Computed values

We ran PBE on TaC [P63mc] and found that its lowest optical phonon at the zone centre (negative if imaginary) is 49.22 cm⁻¹.
When Si₇Ge₃Sn₄ [Imm2, no. 44] is calculated with PBEsol, the energy of formation is 0.11 eV/atom.
We ran PBEsol on ordered In₀.₈Al₀.₂P [R3m, no. 160] (uniaxial ε_[0001] = +2%, ε⊥ = 0) and found that its hole mass (harmonic mean over directions) is 0.157 m_e, its energy relative to the unstrained cell is 3.899 meV/atom and its uniaxial stress, positive in tension is 2.564 GPa.
When ordered MoSe₁.₂₅S₀.₇₅ [Cm, no. 8] (+1% strain applied along the [010] axis) is calculated with GFN1-xTB (tight binding) (remark: doubtful), the mean electron mass is 0.92 m_e.
We ran PBEsol on chromium mononitride (CrN) [P6₃/mmc, no. 194] and found that its density is 6.988 g/cm³, its mean distance to the nearest neighbour is 1.998 Å, its lattice constant a is 2.665 Å, its lattice constant c is 5.099 Å and its mean distance from the Cr site to its 6 nearest neighbours is 1.998 Å. As measured, CrN (fcc, Fm-3m) has a density of 6.12 g/cm³.
When barium nickel fluoride (BaNiF₄) [Cmc2₁, no. 36] (+1.5% strain applied along the [100] axis) is calculated with vdW-DF (remark: doubtful), the hole mass (harmonic mean over directions) is 3.522 m_e.
We ran rigid-ion Morse (force field) on ordered Mg₀.₅Zn₀.₅O [R3̄m, no. 166] (-0.75% (0001) biaxial strain) (remark: without LO-TO splitting) and found that its top optical phonon is 714 cm-1.
When the Ba-Ca-Bi compound BaCa₂Bi₂ [P3̄m1, no. 164] is calculated with PBEsol, the energy of formation is -0.94 eV/atom.
When Si₃CO₈ [C2, no. 5] (-0.75% (001) biaxial strain) is calculated with LDA, the calculated smallest direct gap is 5.817 eV.
We ran PET-MAD-S 1.6 (machine-learned potential) on a sheet of C and found that its lowest optical phonon at the zone centre (negative if imaginary) is 811.2 cm⁻¹.
We ran rev-vdW-DF2 on TaNF [P3m1, no. 156] and found that its density of states within about 0.2 eV of the Fermi level is 0.863 states/eV per atom and its mean Fermi velocity is 2.135 10⁵ m/s.
When lithium silver chloride (LiAgCl₂) [R3̄m, no. 166] (-3% strain applied along the [0001] axis) is calculated with PBE0@PBE, the calculated smallest direct gap is 5.311 eV.
We ran PET-OMat-S (machine-learned potential) on CoCuInAl [P4mm] and found that its lowest optical phonon at the zone centre (negative if imaginary) is 101.2 cm⁻¹.
We ran LDA on ordered SnS₀.₁₂₅Se₀.₈₇₅ [Pm, no. 6] and found that its energy of formation is -0.51 eV/atom.
When cubic strontium fluoride [Fm3̄m, no. 225] (+1.5% (001) biaxial strain) is calculated with HSE06, the calculated smallest direct gap is 8.714 eV.
When the La-Cu-In compound LaCu₂In [Fm3̄m, no. 225] (-1.5% strain applied along the [111] axis) is calculated with PET-OMat-S (machine-learned potential), the energy relative to the unstrained cell is 0.724 meV/atom and the uniaxial stress, positive in tension is -0.853 GPa.
We ran MS2 on a sheet of boron nitride (BN) (biaxially strained in plane by +2.25%) and found that its calculated band gap is 4.98 eV.
When CaCo9Zn2 [R-3m] is calculated with PBE, the largest spin moment on one atom is 1.680 μB.
We ran PBEsol on ScYSi₂O₇ [C2, no. 5] (C2-ordered, unlike-pair fraction 100%) and found that its volume is 12.1 Å³/atom.
We ran SevenNet-l3i5 (machine-learned potential) on sodium lanthanum tin oxide (NaLaSn₂O₆) [I4̄2m, no. 121] and found that its volume is 13.3 Å³/atom.
We ran PBEsol on B2 RuV (remark: doubtful) and found that its mean Fermi velocity is 3.002 10⁵ m/s.
When manganese palladium fluoride (MnPdF₄) [Cmmm, no. 65] (collinear AFM, moments changing sign from one (010) plane to the next) is calculated with PBEsol, the density is 4.971 g/cm³ and the mean distance to the nearest neighbour is 2.010 Å.
We ran WC on the Fe-Co compound Fe₃Co [Cmmm, no. 65] (+0.8% strain applied along the [100] axis) and found that its density of states within about 0.2 eV of the Fermi level is 1.041 states/eV per atom, its mean Fermi velocity is 3.202 10⁵ m/s, its spin polarisation near the Fermi level is -8.50 % and its largest spin moment on one atom is 2.332 μB.
When VPtSi [F-43m] (on the lattice of VCoSi) is calculated with PBE, the net moment is 0.26 μB/atom.